DFT results

With PBEsol, we obtain for MgV2O4 in Cmcm (remark: not the ground state) a net magnetic moment μ of 0.45 μB per atom.

Calculations on MnAlGe in Pmmn, No. 59 (spins 90° spiral) with PBEsol yield a net magnetic moment μ of 0.00 μB per atom. When MnAlGe (Cu2Sb type, P4/nmm) is measured, the saturation moment per atom is 0.567 μB (spontaneous moment).

Calculations on RhNi7 in Fm-3m, No. 225 with GAM yield a net magnetic moment μ of 0.75 μB per atom.

With LDA, we obtain for BaSrLaRuO6 in F-43m, No. 216 (remark: not the ground state) a net magnetic moment μ of 0.26 μB per atom.

Calculations on RuCo3 in P-6m2 with r2SCAN+SOC yield a net magnetic moment μ of 1.23 μB per atom.

Calculations on UFeS3 in Cmcm, No. 63 with LDA yield a net magnetic moment μ of 0.40 μB per atom.

With LDA, we obtain for CsRbIrCl4Br2 in I-4m2 a net magnetic moment μ of 0.10 μB per atom.

Calculations on FeCo7 in Fm-3m, No. 225 with PBEsol+SOC yield a net magnetic moment μ of 1.73 μB per atom.

With r2SCAN, we obtain for Cs2KVBr6 in Fm-3m, No. 225 (spins ferromagnetic) a net magnetic moment μ of 0.20 μB per atom.

Calculations on NiMn2S4 in C2/m, No. 12 with HSE06 (remark: not the ground state) yield a net magnetic moment μ of 1.01 μB per atom.

With TASK, we obtain for CaLaMn4Ge4 in P4/mmm, No. 123 a net magnetic moment μ of 1.50 μB per atom.

Calculations on NpSb2 in Cmce, No. 64 with HSE06 yield a net magnetic moment μ of 1.27 μB per atom.